Calculated properties

A substitutional Br impurity at the O site (3-fold site) in hexagonal InGaO<sub>3</sub> (P6<sub>3</sub>/mmc) (substitution level 1/18) was studied in r2SCAN, where its calculated width of the largest electronic gap close to E<sub>F</sub> equals 1.530 eV and its calculated electronic gap between occupied and empty levels equals 0.000 eV. Experiment gives undoped InGaO3 (β-Ga2O3 type, C2/m) a band gap of 3.3 eV (approximate).

A neutral Ge vacancy defect in Au1 Ba1 Ge2 In1 (I4mm) (25-site supercell, all Δμ = 0 relative to the elemental phases) was studied in PBEsol, where its energy of formation equals 0.94 eV.

Within r2SCAN+rVV10, Mg1 O6 Ti3 (R-3) is found to have a ΔH<sub>f</sub> of -3.19 eV atom⁻¹.

Within HSE06, Mo5 Ta1 W4(101) surface (P4/mmm) (d<sub>slab</sub> = 6.2 Å) is found to have a work function Φ of 3.81 eV.

Within PBEsol, Ni1 Sb2 U1 (P4/nmm) is found to have a calculated energy gap of 0.00 eV.

Co1 Pt1 Si1 (P4/nmm) was studied in PBEsol+DMFT, where its maximum long-time d-shell magnetic moment in the paramagnetic phase equals 0.235 Bohr magnetons, its highest instantaneous on-site magnetic moment of the d electrons equals 1.360 Bohr magnetons and its mass enhancement factor equals 1.387.

A neutral C interstitial in MgAg2Sn (P4/mmm) (32-atom cell, from the pure elements) was studied in r2SCAN+SOC (remark: doubtful: it includes the strain energy of another functional's geometry), where its energy of formation equals 3.40 eV.

CrTiSiN (R3m) was studied in r2SCAN+rVV10, where its total magnetic moment per atom equals 0.58 μB per atom.